First-principles data

## Y3PtTeI2 (#160), wavelength: 633, thickness: 10
r²SCAN results
lowest principal plasma energy: 0.48 eV
intermediate-to-maximum principal plasma frequency ratio: 1
optical reflectivity at a wavelength of 633 nm: 21 %
localized surface plasmon resonance quality factor −ε1/ε2 at 633 nm: 0.00
L*: 45
red–green coordinate a*: 17